Relaxed structures from a DFT study of interstitial H in amorphous In-W-Zn oxide (In:W:Zn = 3:1:2)

They can include metastable forms and reference structures, such as a clean host or a free molecule. Learned potentials proposed many of the starting structures, and made any amorphous part.

A periodic cell (HIn30O95W10Zn20, charge +1), relaxed in r2SCAN:
156
Lattice="12.6361 0 0 0 12.6361 0 0 0 12.6361" pbc="T T T"
O 2.914 6.944 0.09
Zn 11.761 0.895 0.266
W 12.307 10.387 0.347
In 2.584 0.044 0.431
O 9.6 5.432 0.438
O 10.974 11.71 0.51
O 9.999 1.668 0.621
In 4.812 6.247 0.582
O 1.086 9.183 0.744
O 4.363 4.189 0.784
O 3.906 1.522 1.135
Zn 11.611 5.486 1.056
O 11.208 8.962 1.109
In 8.836 12.3 1.081
O 0.765 1.337 1.165
O 6.564 9.169 1.175
O 1.144 5.361 1.339
O 6.826 5.923 1.303
In 9.126 9.038 1.333
In 0.968 3.326 1.636
O 6.489 12.183 1.598
O 3.599 9.469 1.773
O 6.239 2.52 1.974
W 4.418 2.936 2.074
Zn 2.286 6.79 2.099
In 5.273 10.598 2.063
O 11.661 3.708 2.28
Zn 6.983 4.29 2.437
O 12.587 10.891 2.414
O 2.389 12.017 2.415
O 4.357 6.847 2.6
O 9.201 10.754 2.607
In 10.034 2.377 2.682
Zn 0.505 0.264 2.777
O 8.645 0.861 2.807
O 11.201 6.345 2.756
In 6.537 7.778 2.776
Zn 12.014 8.061 2.757
In 1.839 9.951 2.818
O 2.735 3.288 2.899
O 8.613 7.807 2.862
O 8.727 4.143 3.084
In 6.685 0.837 3.334
Zn 9.249 6.096 3.284
O 1.306 7.913 3.366
O 11.309 0.585 3.482
O 5.21 4.245 3.534
O 6.394 9.713 3.808
In 10.937 11.191 3.805
O 4.678 1.577 3.864
O 4.597 11.397 3.974
In 3.087 0.181 4.225
In 11.549 4.801 4.234
O 1.3 1.267 4.319
O 11.356 9.16 4.273
Zn 8.182 10.461 4.276
O 0.923 4.954 4.577
In 4.676 6.061 4.579
O 6.539 6.938 4.664
O 10.591 2.943 4.764
O 1.977 10.751 4.883
O 7.017 11.995 4.925
In 1.871 3.162 4.95
O 7.344 2.252 5.113
O 9.761 5.527 5.101
Zn 1.276 6.826 5.112
Zn 8.765 3.718 5.179
H 2.719 10.193 5.209
In 5.417 3.029 5.353
W 5.503 10.512 5.423
In 11.52 1.294 5.527
O 4.176 9.284 5.598
O 9.678 10.493 5.553
O 3.101 6.629 5.882
O 12.183 7.494 6.02
W 10.868 8.72 6.047
O 11.919 11.965 5.983
O 3.501 3.206 6.151
Zn 7.324 7.632 6.248
O 5.547 4.942 6.258
O 9.345 7.842 6.433
O 6.827 9.574 6.359
O 2.701 0.275 6.545
In 7.625 0.614 6.481
O 0.423 2.464 6.571
O 4.946 11.71 6.652
In 1.068 11.355 6.785
O 9.7 0.917 6.884
O 11.756 4.814 6.905
Zn 9.948 5.623 7.017
O 5.613 1.506 7.138
O 8.628 4.082 7.242
Zn 10.178 11.573 7.218
In 3.446 8.33 7.343
In 3.8 4.945 7.51
O 11.319 9.696 7.488
O 1.849 9.593 7.618
W 4.06 0.728 7.671
O 1.728 4.625 7.749
Zn 6.945 4.908 7.696
W 0.174 3.764 7.843
O 7.581 11.836 8.014
O 7.009 6.9 8.095
Zn 9.432 2.547 8.187
Zn 6.915 10.02 8.326
O 3.324 2.146 8.605
O 3.712 6.742 8.624
O 5.078 9.245 8.621
O 11.349 2.669 8.677
O 10.362 6.466 8.722
O 0.525 11.716 8.796
O 5.452 4.495 8.885
O 4.143 12.317 9.07
Zn 8.603 7.221 9.211
O 9.996 11.65 9.441
O 1.027 2.771 9.512
O 0.271 7.706 9.475
In 0.848 9.774 9.491
O 12.267 4.838 9.618
In 5.417 7.272 9.637
O 8.364 1.938 9.696
O 8.074 9.065 9.723
Zn 11.733 12.508 9.663
In 8.008 12.525 9.911
W 11.636 6.679 10.125
In 4.432 10.559 10.233
W 2.816 2.639 10.415
O 8.351 5.756 10.534
W 11.932 3.1 10.626
O 2.547 9.749 10.612
In 9.896 9.866 10.566
O 6.432 11.211 10.678
In 5.857 4.002 10.788
O 10.463 7.846 10.832
O 11.74 1.272 10.938
O 4.579 2.39 10.886
O 10.311 3.672 11.047
O 2.659 4.319 11.013
O 11.961 10.044 11.131
O 5.024 8.677 11.326
O 2.182 1.38 11.436
O 5.856 6.045 11.39
In 8.754 2.397 11.743
In 6.965 9.387 11.729
O 12.263 6.182 11.811
O 7.774 0.522 11.987
O 0.228 3.508 12.089
Zn 1.569 5.602 12.072
O 7.385 3.906 12.186
W 8.083 5.85 12.3
O 8.789 10.375 12.317
O 4.208 11.556 12.28
Zn 5.941 12.47 12.332
O 8.171 7.667 12.394
In 3.047 9.022 12.459
O 0.92 11.603 12.476

A periodic cell (HIn30O95W10Zn20, charge +1), relaxed in HSE06:
156
Lattice="12.6361 0 0 0 12.6361 0 0 0 12.6361" pbc="T T T"
O 2.93 6.951 0.097
Zn 11.764 0.903 0.257
W 12.314 10.4 0.349
In 2.581 0.046 0.439
O 9.578 5.423 0.415
O 10.976 11.709 0.519
O 9.999 1.678 0.625
In 4.811 6.214 0.575
O 1.089 9.21 0.73
O 4.334 4.184 0.828
Zn 11.607 5.469 1.04
O 11.215 8.979 1.108
In 8.843 12.302 1.079
O 0.759 1.349 1.178
O 3.879 1.532 1.159
O 6.535 9.165 1.178
O 1.148 5.351 1.327
O 6.818 5.892 1.274
In 9.143 9.029 1.331
In 0.969 3.329 1.629
O 6.471 12.179 1.617
O 3.59 9.501 1.773
O 6.214 2.513 1.982
W 4.398 2.929 2.098
Zn 2.295 6.79 2.089
In 5.279 10.591 2.09
O 11.665 3.694 2.279
Zn 6.979 4.272 2.431
O 12.594 10.895 2.407
O 2.386 12.022 2.422
O 4.385 6.844 2.587
O 9.19 10.752 2.587
In 10.032 2.374 2.683
O 11.206 6.334 2.737
Zn 12.023 8.051 2.748
Zn 0.51 0.279 2.793
O 8.639 0.865 2.789
In 6.532 7.784 2.77
O 8.597 7.782 2.818
In 1.836 9.963 2.822
O 2.718 3.284 2.911
O 8.721 4.129 3.09
In 6.687 0.847 3.333
Zn 9.262 6.09 3.286
O 1.316 7.919 3.347
O 11.309 0.563 3.514
O 5.197 4.237 3.54
O 6.389 9.716 3.817
In 10.926 11.18 3.756
O 4.67 1.576 3.867
O 4.591 11.392 3.99
In 3.09 0.178 4.224
In 11.554 4.785 4.205
O 11.347 9.165 4.245
O 1.323 1.267 4.338
Zn 8.175 10.488 4.267
O 0.911 4.944 4.585
In 4.688 6.06 4.568
O 10.602 2.928 4.75
O 6.531 6.953 4.653
O 1.973 10.74 4.891
O 7.005 12.004 4.924
In 1.867 3.162 4.959
O 7.321 2.239 5.124
O 9.797 5.513 5.091
Zn 1.282 6.821 5.102
Zn 8.777 3.703 5.18
H 2.72 10.193 5.209
In 5.403 3.025 5.354
W 5.502 10.52 5.431
In 11.515 1.292 5.542
O 9.7 10.513 5.512
O 4.186 9.299 5.618
O 3.117 6.639 5.864
O 12.18 7.527 5.997
W 10.864 8.733 6.015
O 3.496 3.231 6.143
O 11.947 12.001 6.05
O 5.548 4.94 6.233
Zn 7.318 7.649 6.242
O 9.35 7.855 6.387
O 6.828 9.595 6.359
In 7.611 0.606 6.487
O 2.712 0.253 6.566
O 0.412 2.49 6.57
O 4.955 11.707 6.651
In 1.082 11.345 6.811
O 9.678 0.914 6.88
O 11.797 4.844 6.939
Zn 9.971 5.606 7.011
O 5.586 1.499 7.14
O 8.634 4.082 7.233
Zn 10.22 11.583 7.188
In 3.452 8.335 7.343
In 3.812 4.957 7.489
O 11.292 9.701 7.453
O 1.86 9.584 7.634
W 4.057 0.715 7.688
Zn 6.945 4.922 7.671
O 1.75 4.612 7.774
W 0.191 3.773 7.854
O 7.547 11.862 8.037
O 7.004 6.909 8.096
Zn 9.43 2.545 8.2
Zn 6.911 10.033 8.339
O 3.302 2.108 8.619
O 3.748 6.746 8.598
O 5.073 9.254 8.636
O 11.358 2.691 8.672
O 10.362 6.467 8.726
O 5.456 4.456 8.843
O 0.527 11.671 8.821
O 4.165 12.297 9.067
Zn 8.599 7.226 9.216
O 1.019 2.778 9.519
O 0.263 7.709 9.477
In 0.882 9.757 9.515
O 9.986 11.634 9.475
O 12.264 4.842 9.624
In 5.417 7.3 9.638
O 8.367 1.922 9.712
O 8.072 9.068 9.74
Zn 11.738 12.459 9.704
In 8.016 12.518 9.923
W 11.634 6.682 10.116
In 4.442 10.563 10.256
W 2.813 2.654 10.419
O 8.324 5.758 10.535
W 11.924 3.096 10.617
O 2.567 9.736 10.633
In 9.891 9.858 10.586
In 5.888 4.01 10.733
O 6.44 11.208 10.706
O 10.472 7.847 10.819
O 11.743 1.276 10.925
O 4.57 2.441 10.868
O 10.306 3.652 11.027
O 2.635 4.322 11.007
O 11.961 10.05 11.147
O 5.037 8.682 11.326
O 5.829 6.035 11.371
O 2.199 1.412 11.454
In 8.754 2.388 11.747
In 6.968 9.382 11.744
O 12.255 6.189 11.793
O 7.797 0.507 11.999
O 0.194 3.503 12.084
O 7.383 3.897 12.148
Zn 1.568 5.623 12.066
W 8.067 5.844 12.294
O 8.791 10.35 12.331
O 4.193 11.582 12.265
Zn 5.948 12.459 12.349
O 8.155 7.651 12.399
In 3.063 9.019 12.474
O 0.906 11.625 12.485

A periodic cell (HIn30O95W10Zn20, charge -1), relaxed in r2SCAN:
156
Lattice="12.6361 0 0 0 12.6361 0 0 0 12.6361" pbc="T T T"
O 3.047 7.059 0.057
O 1.122 9.142 0.058
O 4.129 11.341 0.27
Zn 11.854 0.718 0.434
O 9.65 5.594 0.407
In 4.843 6.087 0.427
W 12.362 10.176 0.424
In 2.451 12.629 0.525
O 10.064 1.588 0.664
O 11.141 8.831 0.704
O 4.399 4.07 0.848
O 5.906 8.933 0.907
O 10.931 11.626 0.919
In 8.79 12.158 0.99
O 3.942 1.381 1.123
Zn 11.636 5.726 1.113
In 9.154 8.896 1.11
O 0.833 1.529 1.228
O 6.846 5.816 1.238
O 1.155 5.592 1.434
In 0.991 3.542 1.675
O 6.535 11.983 1.654
O 6.3 2.313 1.896
O 3.272 9.236 1.952
W 4.464 2.785 2.078
Zn 2.524 7.146 2.095
In 5.05 10.521 2.068
Zn 7.106 4.098 2.241
O 11.637 3.733 2.291
O 0.061 10.303 2.305
O 4.492 6.694 2.539
O 9.03 10.52 2.474
In 6.47 7.72 2.597
O 8.535 7.697 2.606
O 2.229 12.075 2.577
In 10.075 2.274 2.711
O 8.781 0.636 2.826
Zn 0.67 0.55 2.878
O 2.811 3.253 2.914
O 11.155 6.437 2.863
O 8.781 4.03 3.093
In 6.768 0.714 3.295
In 1.929 10.001 3.324
In 10.856 11.145 3.287
Zn 9.136 6.093 3.376
Zn 12.076 7.986 3.405
O 11.51 0.443 3.507
O 5.397 3.998 3.48
O 1.385 7.887 3.564
O 6.296 9.59 3.636
O 4.675 1.399 3.863
O 4.339 11.119 3.997
Zn 8.023 10.46 4.123
In 11.47 4.729 4.199
In 4.974 5.821 4.448
O 11.143 9.332 4.35
In 3.014 0.105 4.487
O 1.322 1.504 4.486
O 0.81 4.946 4.518
O 6.785 6.788 4.506
O 10.672 2.789 4.796
O 6.822 11.883 4.875
In 2.103 3.426 5.008
O 7.465 2.054 5.082
O 9.723 5.449 5.129
Zn 1.669 6.609 5.087
O 1.729 11.062 5.059
In 5.538 2.804 5.303
Zn 8.839 3.55 5.272
O 3.214 5.445 5.423
W 5.366 10.237 5.372
O 9.532 10.915 5.352
In 11.965 1.314 5.47
O 4.319 8.756 5.505
Zn 7.469 7.604 6.089
O 5.744 4.696 6.172
O 6.962 9.527 6.164
W 10.449 9.524 6.245
O 3.643 2.819 6.291
O 9.516 7.992 6.29
H 1.714 7.639 6.391
In 7.618 0.352 6.47
O 11.805 12.244 6.519
O 4.789 11.331 6.605
O 2.674 0.345 6.701
O 0.526 2.679 6.681
O 12.163 9.349 6.751
O 11.911 5.072 6.938
In 0.888 11.113 6.942
Zn 10.037 5.718 7.016
O 5.621 1.335 7.077
O 9.355 1.069 7.312
O 8.768 4.135 7.274
In 3.24 8.345 7.286
In 3.939 4.764 7.423
Zn 7.083 4.961 7.557
W 3.945 1.074 7.711
W 0.224 3.955 7.932
O 1.839 4.712 7.864
O 7.18 6.921 7.948
O 9.932 10.199 7.915
Zn 10.375 12.173 7.884
Zn 7.03 9.888 8.139
O 2.285 9.96 8.104
O 7.279 11.808 8.163
O 3.827 6.669 8.297
O 5.161 9.115 8.336
Zn 9.358 2.675 8.406
O 3.372 2.509 8.734
O 11.383 2.858 8.735
O 10.427 6.618 8.688
O 5.609 4.665 8.826
O 0.231 11.596 8.926
O 4.115 12.583 9.058
Zn 8.648 7.247 9.237
In 5.479 7.11 9.447
O 0.335 7.889 9.56
O 1.065 2.933 9.656
O 12.275 5.02 9.705
O 7.934 9.052 9.723
In 4.379 10.513 9.656
In 0.972 9.914 9.842
O 7.905 2.265 9.863
O 9.8 12.101 9.908
In 7.687 0.044 9.964
W 11.671 6.836 10.143
Zn 11.788 12.26 10.328
In 9.757 10.008 10.351
In 6.349 3.817 10.502
O 8.396 5.687 10.481
W 2.885 2.824 10.594
W 11.975 3.128 10.701
O 10.408 7.979 10.76
O 2.702 10.283 10.834
O 6.102 11.315 10.774
O 4.662 2.651 10.937
O 4.944 8.636 10.943
O 10.273 3.589 11.007
O 11.898 1.353 11.109
O 11.758 10.349 11.11
O 2.629 4.451 11.272
O 5.946 5.922 11.283
O 2.321 1.466 11.536
In 6.778 9.398 11.629
In 8.804 2.346 11.877
O 12.246 6.417 11.865
O 7.664 0.552 12.047
O 0.147 3.733 12.168
Zn 1.539 5.861 12.173
O 8.626 10.34 12.243
O 7.498 3.905 12.286
W 8.095 5.841 12.258
O 8.001 7.668 12.311
In 3.395 9.168 12.451
O 0.649 11.8 12.545
Zn 5.816 12.367 12.488

A periodic cell (HIn30O95W10Zn20, charge -1), relaxed in HSE06:
156
Lattice="12.6361 0 0 0 12.6361 0 0 0 12.6361" pbc="T T T"
O 3.065 7.064 0.07
O 1.117 9.167 0.09
O 4.126 11.344 0.264
Zn 11.855 0.748 0.404
O 9.628 5.563 0.384
In 4.848 6.072 0.436
W 12.364 10.209 0.415
In 2.461 12.632 0.536
O 10.072 1.631 0.665
O 11.14 8.878 0.708
O 4.396 4.071 0.88
O 5.942 8.96 0.942
O 10.943 11.653 0.855
In 8.821 12.167 1.002
O 3.917 1.404 1.145
Zn 11.64 5.674 1.09
In 9.165 8.892 1.139
O 0.839 1.531 1.223
O 6.843 5.808 1.228
O 1.158 5.559 1.418
In 1.002 3.527 1.666
O 6.528 11.992 1.68
O 6.28 2.316 1.909
O 3.278 9.256 1.953
W 4.452 2.788 2.101
Zn 2.547 7.157 2.098
In 5.049 10.532 2.075
Zn 7.102 4.095 2.248
O 11.66 3.705 2.302
O 0.052 10.343 2.299
O 4.511 6.699 2.537
O 9.069 10.54 2.463
In 6.471 7.737 2.615
O 8.527 7.686 2.608
O 2.237 12.077 2.576
In 10.074 2.277 2.709
O 8.765 0.666 2.803
O 11.165 6.402 2.834
Zn 0.669 0.545 2.869
O 2.807 3.265 2.926
O 8.783 4.022 3.091
In 6.768 0.732 3.302
In 1.91 10.008 3.305
In 10.879 11.118 3.325
Zn 9.171 6.085 3.368
Zn 12.09 7.946 3.376
O 11.513 0.417 3.504
O 5.392 3.998 3.49
O 1.395 7.888 3.551
O 6.302 9.61 3.651
O 4.662 1.417 3.869
O 4.356 11.14 3.998
Zn 8.023 10.502 4.093
In 11.49 4.705 4.183
O 11.152 9.28 4.329
In 4.974 5.814 4.44
In 3.01 0.1 4.476
O 1.328 1.511 4.478
O 0.811 4.941 4.549
O 6.746 6.818 4.519
O 10.683 2.769 4.783
O 6.837 11.907 4.883
In 2.108 3.426 5.016
O 1.712 11.064 5.039
O 7.437 2.062 5.092
O 9.771 5.428 5.118
Zn 1.675 6.613 5.098
In 5.521 2.815 5.314
Zn 8.852 3.541 5.271
O 9.573 10.889 5.284
In 11.996 1.318 5.447
O 3.227 5.452 5.42
W 5.379 10.265 5.373
O 4.328 8.806 5.532
Zn 7.43 7.626 6.108
O 5.743 4.702 6.169
W 10.429 9.485 6.207
O 6.953 9.552 6.183
O 3.64 2.838 6.309
O 9.493 7.966 6.265
H 1.734 7.647 6.405
In 7.558 0.381 6.501
O 11.811 12.275 6.513
O 4.814 11.366 6.587
O 2.697 0.353 6.672
O 0.526 2.704 6.672
O 12.125 9.326 6.731
In 0.846 11.077 6.908
O 11.954 5.097 6.979
Zn 10.06 5.698 7.013
O 5.606 1.363 7.101
O 9.297 1.06 7.344
O 8.761 4.144 7.271
In 3.261 8.364 7.298
In 3.947 4.789 7.413
Zn 7.072 4.971 7.566
W 3.938 1.057 7.713
O 9.879 10.201 7.816
Zn 10.34 12.154 7.83
W 0.243 3.955 7.942
O 1.861 4.692 7.899
O 7.16 6.932 7.978
O 2.225 9.933 8.056
Zn 7.044 9.909 8.16
O 7.241 11.834 8.189
O 3.855 6.688 8.291
Zn 9.346 2.683 8.41
O 5.156 9.143 8.378
O 3.326 2.445 8.748
O 11.396 2.867 8.713
O 10.429 6.61 8.697
O 5.598 4.637 8.823
O 0.221 11.562 8.897
O 4.113 12.546 9.03
Zn 8.653 7.261 9.24
In 5.476 7.131 9.466
O 0.332 7.875 9.558
O 1.048 2.933 9.665
O 12.264 5.01 9.712
O 7.959 9.071 9.747
In 4.426 10.524 9.719
In 0.98 9.904 9.807
O 7.884 2.25 9.884
O 9.796 12.045 9.889
In 7.715 0.044 9.972
W 11.675 6.831 10.136
Zn 11.783 12.25 10.283
In 9.761 10 10.436
In 6.333 3.81 10.498
O 8.378 5.702 10.49
W 2.866 2.815 10.595
W 11.951 3.121 10.683
O 10.429 7.977 10.753
O 2.713 10.21 10.8
O 6.13 11.311 10.807
O 4.637 2.671 10.922
O 10.244 3.554 10.948
O 4.973 8.635 10.982
O 11.886 1.346 11.072
O 11.784 10.343 11.104
O 2.593 4.42 11.289
O 5.933 5.922 11.284
O 2.328 1.46 11.533
In 6.797 9.388 11.661
O 12.249 6.413 11.847
In 8.79 2.354 11.889
O 7.712 0.532 12.055
O 0.074 3.713 12.164
Zn 1.549 5.877 12.174
O 7.482 3.904 12.264
W 8.08 5.84 12.255
O 8.013 7.659 12.331
O 8.628 10.324 12.278
In 3.384 9.171 12.461
O 0.677 11.802 12.545
Zn 5.846 12.353 12.508

A periodic cell (In30O95W10Zn20), relaxed in r2SCAN:
155
Lattice="12.6361 0 0 0 12.6361 0 0 0 12.6361" pbc="T T T"
O 3.044 7.025 0.027
O 1.092 9.042 0.052
O 4.111 11.335 0.198
W 12.336 10.112 0.315
Zn 11.845 0.654 0.379
O 9.614 5.561 0.441
In 2.446 0 0.521
In 4.827 6.057 0.473
O 10.08 1.554 0.646
O 11.082 8.802 0.64
O 4.226 4.092 0.904
O 10.951 11.574 0.909
O 6.043 8.997 0.977
In 8.783 12.194 0.991
Zn 11.626 5.7 1.088
In 9.108 8.911 1.117
O 3.917 1.384 1.158
O 0.797 1.482 1.209
O 6.814 5.825 1.267
O 1.177 5.552 1.397
In 0.975 3.499 1.628
O 6.494 12.052 1.639
O 3.293 9.249 1.919
O 6.209 2.42 1.966
Zn 2.488 7.125 2.017
In 5.057 10.549 2.038
W 4.36 2.803 2.133
O 11.634 3.751 2.267
O 12.632 10.097 2.299
Zn 7.019 4.173 2.362
O 8.99 10.561 2.453
O 2.152 12.053 2.545
O 4.442 6.744 2.571
O 8.535 7.712 2.635
In 10.047 2.306 2.674
In 6.466 7.763 2.656
Zn 0.551 0.5 2.846
O 8.701 0.724 2.786
O 11.221 6.442 2.841
O 2.686 3.164 2.972
O 8.755 4.069 3.077
Zn 12.034 8.104 3.239
In 10.87 11.075 3.214
In 6.703 0.784 3.284
Zn 9.205 6.105 3.32
In 1.905 9.996 3.253
O 11.397 0.391 3.505
O 5.244 4.12 3.526
O 1.357 7.882 3.517
O 6.277 9.67 3.685
O 4.604 1.468 3.897
O 4.389 11.262 3.942
Zn 8.014 10.517 4.113
In 11.521 4.737 4.19
O 11.023 9.296 4.335
In 2.949 0.091 4.438
O 1.149 1.316 4.507
In 4.868 5.956 4.523
O 0.903 4.851 4.551
O 6.7 6.877 4.561
O 10.659 2.802 4.745
Zn 1.72 6.529 4.782
O 6.842 11.977 4.871
O 1.738 11.008 5.016
O 7.387 2.162 5.061
In 1.894 3.136 5.072
O 9.772 5.466 5.081
Zn 8.825 3.602 5.206
In 5.457 2.911 5.321
W 5.374 10.434 5.373
O 9.439 10.862 5.418
In 11.721 1.203 5.52
O 4.232 9.05 5.499
O 3.275 6.427 5.849
Zn 7.377 7.672 6.143
O 3.56 3.117 6.214
O 5.625 4.833 6.196
W 10.374 9.456 6.23
O 6.875 9.61 6.208
O 9.41 7.943 6.301
In 7.6 0.484 6.45
O 11.718 12.083 6.503
O 2.688 0.439 6.614
O 4.805 11.596 6.603
O 0.387 2.588 6.669
O 12.097 9.198 6.687
In 0.813 10.941 6.84
O 11.863 5.027 6.902
Zn 9.993 5.731 6.973
O 9.455 1.108 7.139
O 5.625 1.457 7.095
O 8.715 4.141 7.216
In 3.487 8.225 7.268
In 3.876 4.865 7.497
Zn 7.04 4.973 7.542
W 4.015 0.873 7.705
O 1.78 4.659 7.789
Zn 10.228 12.095 7.82
W 0.163 3.915 7.909
O 2.127 9.609 7.873
O 9.925 10.106 7.945
O 7.125 6.923 7.988
O 7.367 11.881 8.136
Zn 7.068 9.948 8.16
Zn 9.354 2.679 8.34
O 5.201 9.107 8.37
O 3.737 6.667 8.582
O 3.388 2.314 8.679
O 11.344 2.805 8.737
O 10.38 6.532 8.688
O 5.598 4.639 8.836
O 0.375 11.508 8.859
O 4.109 12.402 9.065
Zn 8.626 7.233 9.244
O 0.303 7.76 9.537
O 1.067 2.855 9.59
In 5.504 7.068 9.553
O 12.273 4.941 9.664
O 7.927 9.055 9.727
In 1.002 9.745 9.684
O 7.961 2.26 9.829
In 4.466 10.431 9.777
O 9.838 12.08 9.851
In 7.732 0.051 9.982
W 11.624 6.749 10.137
Zn 11.85 12.22 10.146
In 9.772 9.982 10.324
W 2.902 2.754 10.519
In 6.354 3.777 10.493
O 8.382 5.676 10.502
W 12.01 3.047 10.677
O 10.404 7.947 10.73
O 2.68 10.137 10.738
O 6.163 11.315 10.784
O 4.676 2.581 10.894
O 4.993 8.631 11.027
O 11.794 10.303 11.044
O 11.916 1.263 11.064
O 10.342 3.573 11.056
O 2.656 4.408 11.131
O 5.942 5.882 11.333
O 2.325 1.438 11.514
In 6.83 9.407 11.665
O 12.214 6.312 11.848
In 8.83 2.364 11.869
O 7.669 0.583 12.04
O 0.241 3.649 12.115
Zn 1.561 5.766 12.12
O 8.663 10.365 12.225
O 7.482 3.881 12.277
W 8.066 5.822 12.278
O 8.009 7.652 12.312
In 3.331 9.144 12.436
Zn 5.807 12.394 12.467
O 0.679 11.708 12.594

A periodic cell (HIn30O95W10Zn20, charge +1), relaxed in r2SCAN:
156
Lattice="12.6361 0 0 0 12.6361 0 0 0 12.6361" pbc="T T T"
O 4.218 11.402 0.008
O 2.987 7.034 0.108
Zn 11.729 0.853 0.266
O 9.652 5.439 0.444
O 1.012 9.093 0.376
W 12.368 10.38 0.39
In 2.59 0.066 0.498
O 10.897 11.681 0.489
O 9.967 1.673 0.597
In 4.938 6.54 0.64
O 4.519 4.302 0.728
O 5.972 8.765 1.028
O 0.735 1.39 1.15
O 3.845 1.652 1.09
Zn 11.636 5.517 1.074
O 11.23 8.914 1.095
In 8.807 12.27 1.051
O 6.902 5.918 1.348
In 9.206 8.972 1.328
O 1.148 5.43 1.358
In 0.974 3.377 1.629
O 6.519 12.042 1.595
O 6.236 2.501 1.944
O 3.363 9.415 1.895
W 4.436 3.04 2.024
In 5.114 10.541 1.987
Zn 2.348 6.897 2.113
O 11.66 3.717 2.289
O 12.615 10.809 2.343
Zn 7.014 4.263 2.405
O 2.331 12.085 2.464
In 10.008 2.386 2.647
O 9.123 10.701 2.576
O 4.34 6.827 2.688
Zn 0.531 0.361 2.78
O 8.645 0.832 2.796
O 11.163 6.359 2.78
In 6.525 7.789 2.848
Zn 12.016 8.056 2.771
O 2.781 3.434 2.864
O 8.592 7.847 2.896
O 8.746 4.151 3.085
In 1.855 10.031 3.156
In 6.649 0.783 3.264
Zn 9.216 6.115 3.31
O 1.268 7.953 3.388
O 11.339 0.556 3.502
O 5.256 4.231 3.537
In 10.853 11.191 3.642
O 6.363 9.738 3.689
O 4.672 1.564 3.845
O 4.57 11.389 3.935
In 11.51 4.793 4.229
O 11.336 9.223 4.237
In 3.058 0.201 4.297
O 1.325 1.403 4.272
Zn 8.146 10.444 4.309
O 0.879 4.994 4.579
In 4.696 6.015 4.618
O 10.55 2.932 4.747
O 6.573 6.867 4.689
O 1.889 11.068 4.938
O 6.985 12.006 4.889
In 1.884 3.247 4.95
O 7.369 2.256 5.094
O 9.729 5.534 5.135
Zn 1.25 6.846 5.109
H 0.29 12.037 5.082
Zn 8.742 3.733 5.187
In 5.428 2.992 5.325
W 5.445 10.501 5.36
O 4.265 9.168 5.527
O 9.72 10.628 5.518
In 11.441 1.308 5.578
O 12.27 12.033 5.813
O 3.082 6.567 5.859
W 10.884 8.845 6.038
O 12.234 7.658 6.06
O 3.518 3.184 6.153
Zn 7.369 7.628 6.224
O 6.913 9.6 6.201
O 5.568 4.872 6.326
In 7.648 0.611 6.411
O 9.383 7.935 6.39
O 2.725 0.379 6.632
O 0.377 2.488 6.556
O 4.91 11.662 6.64
O 9.739 0.845 6.887
O 11.781 4.869 6.891
In 1.311 11.283 6.925
Zn 9.95 5.614 7.046
O 5.682 1.479 7.138
In 3.469 8.237 7.244
O 8.647 4.049 7.276
Zn 9.795 11.463 7.425
O 11.234 9.866 7.483
In 3.823 4.875 7.566
W 4.108 0.777 7.715
O 1.741 4.6 7.743
W 0.16 3.785 7.835
Zn 6.966 4.854 7.775
O 1.972 9.523 7.771
O 7.729 11.745 7.937
O 7.094 6.873 8.054
Zn 9.443 2.508 8.209
Zn 7.004 9.897 8.188
O 5.17 9.136 8.425
O 3.417 2.217 8.641
O 3.687 6.708 8.602
O 11.359 2.682 8.659
O 10.398 6.497 8.716
O 0.55 11.67 8.82
O 5.48 4.673 9.071
O 4.182 12.335 9.097
Zn 8.646 7.234 9.218
O 1.057 2.761 9.511
O 0.318 7.695 9.51
O 9.918 11.628 9.547
O 12.27 4.827 9.617
In 5.462 7.113 9.553
In 0.874 9.752 9.599
O 8.36 1.851 9.663
O 8.073 9.062 9.722
Zn 11.741 12.283 9.836
In 7.933 12.466 9.919
In 4.469 10.403 9.955
W 11.669 6.671 10.14
W 2.787 2.624 10.451
W 11.928 3.052 10.621
O 8.416 5.81 10.565
In 9.859 9.848 10.674
O 2.594 9.965 10.667
O 6.335 11.182 10.678
O 11.769 1.229 10.922
O 4.564 2.375 10.923
O 10.51 7.852 10.855
O 10.297 3.613 11.016
In 5.659 4.09 11.053
O 2.661 4.29 11.107
O 4.989 8.64 11.111
O 11.917 10.218 11.07
O 2.196 1.307 11.424
O 5.945 6.135 11.463
In 8.709 2.367 11.702
In 6.878 9.285 11.732
O 12.297 6.171 11.813
O 7.718 0.498 11.976
O 0.206 3.498 12.079
Zn 1.642 5.694 12.12
O 7.414 3.929 12.191
W 8.121 5.839 12.323
Zn 5.923 12.359 12.348
O 8.641 10.316 12.377
O 8.181 7.682 12.461
In 3.109 9.145 12.477
O 0.902 11.663 12.527
